DFT results

According to PBEsol, O substituting for N at the Σ13 (510)[001] symmetric tilt grain boundary in rock-salt TiN (one solute atom per 0.91 nm²) (remark: not checked against measurements) has an E$_{seg}$,min (from a substitutional site in bulk TiN, negative if bound) of -0.48 eV.